Q: What does DFT (PBEsol) give for intermetallic Ti2NbAl5 (Pmm2, No. 25)?
A: The bulk modulus is 124 GPa.